{"compound": "Ta3W2Mo2", "space_group": "P-1", "system": "(100) surface, 8.1 Å film", "method": "r2SCAN meta-GGA", "average distance from each atom to its closest neighbor [Å]": 2.633, "film thickness measured between the outermost atomic centers [Å]": 7.309, "minimum nearest-neighbour distance [Å]": 2.531}
{"compound": "Ag2Cu3", "space_group": "P4/mmm", "system": "(100) surface, 6.9 Å film", "method": "r2SCAN meta-GGA", "average distance from each atom to its closest neighbor [Å]": 2.516, "film thickness measured between the outermost atomic centers [Å]": 5.656, "minimum nearest-neighbour distance [Å]": 2.373}
{"compound": "intermetallic TiAu₉ (010)", "space_group": "C2/m, monoclinic", "system": "6.0 Å thick film", "method": "r2SCAN meta-GGA", "average distance from each atom to its closest neighbor [Å]": 2.804, "film thickness measured between the outermost atomic centers [Å]": 4.279, "minimum nearest-neighbour distance [Å]": 2.709}
{"compound": "VO", "space_group": "R-3m", "system": "(11-20) surface, 7.9 Å film", "method": "r2SCAN meta-GGA", "remark": "doubtful", "average distance from each atom to its closest neighbor [Å]": 2.103, "film thickness measured between the outermost atomic centers [Å]": 7.156, "minimum nearest-neighbour distance [Å]": 2.100}